First-principles data

Zn6Hg2SeSTe6 (#8) | SevenNet-l3i5 (machine-learned potential) | formation energy: -0.4 eV per atom
Ga3Pd4Hf (#166) | PBEsol | lowest q = 0 optical phonon frequency ν_opt (minus sign if imaginary): 48.03 cm⁻¹ | reflectivity at 589 nm: 52.48 % | refractive index at 589 nm: 2.808 | Im(ñ) at 589 nm: 3.022 | refractive index at 193 nm: 1.967 | Im(ñ) at 193 nm: 2.187